DFT results

[PBEsol] tetragonal MoPdZr2 (P4/mmm), with the lattice vectors of Ta2MoPd: minimum optical phonon frequency ω_min at the Γ point (imaginary modes negative) = 118.4 1/cm, e-ph resistivity at room temperature (I ∥ ab) = 23.23 μΩ·cm, ρc (phonon-limited, 300 K) = 21.28 μΩ·cm, dimensionless electron–phonon coupling λel-ph = 0.445, electron mean free path at room temperature = 6.982 nm
[r2SCAN] triclinic AlAu2CdGaS8Zn3 (P1): mean atomic volume = 21.2 A^3/atom
[rVV10] rhombohedral GeS3Sb (R3m): ΔEf = -0.30 eV atom⁻¹
[r2SCAN+D3(BJ)] orthorhombic SeTe3Ti6 (Amm2): mean nearest-neighbour (NN) distance of selenium for a coordination number of 5 = 2.618 Å
[HISS] monoclinic Mg2MoO8Sc2W (C2/m), under 15 GPa pressure (remark: not the ground state): calculated smallest valence-to-conduction band gap at the same k-point = 2.602 eV, maximum local spin moment = 1.720 Bohr magnetons
[EAM (force field)] MoSi2-type Au2Al (I4/mmm), -1% biaxial strain in the (001) plane: minimum optical phonon frequency ω_min at the Γ point (imaginary modes negative) = 96.07 1/cm
[r2SCAN] VWGe4 (C2/m): density of states within about 0.2 eV of the Fermi energy = 0.358 states/eV per atom
[HISS] orthorhombic InZr3 (Pmmm): minimum optical phonon frequency ω_min at the Γ point (imaginary modes negative) = 109.9 1/cm